Computed values

We ran r²SCAN on the (110) surface of Pt2Ni8Ga in C2/m (3.5 Å film) and found that its density of states within about 0.2 eV of the Fermi level is 0.857 states/eV per atom, its spin polarisation near the Fermi level is -53.56 % and its largest spin moment on one atom is 0.929 μB.
We ran MS0 on a neutral Sc vacancy (site 1 of 2) in Y2Sc3GaN6 in C2/m (36-atom cell, from the pure elements) (remark: doubtful: it includes the strain energy of another functional's geometry) and found that its formation energy is 8.21 eV.
When a (100)-oriented film of Co3FeSc4 (about 9 Å thick ({110} on the underlying cubic axes), with Ni for the outermost Co) is calculated with GGA-PBEsol, the mean distance to the nearest neighbour is 2.575 Å, the height between the outermost atoms is 6.647 Å and the distance from a replaced site to the nearest atom of the rest of the film is 2.520 Å.
When Al3IrMg2 in R-3m is calculated with HSE, the density of states within about 0.4 eV of the Fermi level is 0.282 states/eV per atom.
When the point defect V_La^{×} in Al5RhLa in P4/mmm (28-atom cell) is calculated with r²SCAN, the mean outward shift of the defect site's first shell of neighbours is -0.153 Å and the largest shift of a host atom is 0.199 Å.
We ran HSE on a (10-10)-oriented film of Rh2Mg (about 13 Å thick) and found that its theoretical band gap is 0.00 eV.
We ran GGA-PBEsol on a neutral S-on-Sn antisite in a sheet of ZrSnS4 (36-atom cell) (remark: doubtful) and found that its ionization energy is 6.64 eV.
When V2Ta2C3 in P-1 is calculated with AM05, the density of states within about 0.4 eV of the Fermi level is 0.488 states/eV per atom.
We ran r²SCAN on Zn4C4PN7 in P1 and found that its electron effective mass is 1.32 electron masses.
When Al2Se2Te in Immm is calculated with GGA-PBEsol, the bulk modulus is 51 GPa.
When a neutral O interstitial in VCo3Si5 in I-4m2 (36-atom cell) is calculated with r²SCAN, the density of states within about 0.4 eV of the Fermi level is 0.302 states/eV per atom.
When RuMoGe4(100) surface in P2_1/m (12.6 Å film) is calculated with r²SCAN, the mean distance to the nearest neighbour is 2.554 Å, the distance between the film's outermost nuclei is 11.62 Å and the shortest distance between two atoms is 2.504 Å.
We ran DD-r2SCANH on Ga substituting for Al (site 5 of 5) in Al5P4Sb in Cm (1 in 25) and found that its theoretical widest gap near the Fermi level is 1.544 eV and its theoretical gap between filled and empty levels is 1.544 eV.
When the point defect V_K^{×} in Pd3K2Se4 in Fddd (36-atom cell, from the pure elements) is calculated with r²SCAN, the formation energy is 2.85 eV.
We ran GGA-PBEsol on Nb2Te3(100) surface in C2/m (12.4 Å film) and found that its work function is 4.57 eV.
We ran r²SCAN on the point defect Mn_Ag in silver indium selenide in R-3m (14.3% Mn) (remark: doubtful: the moment doesn't fit the electron count, so bands are partly filled on this k-mesh) and found that its net spin moment of the cell is 5.048 μB and its largest spin moment on one atom is 4.566 μB.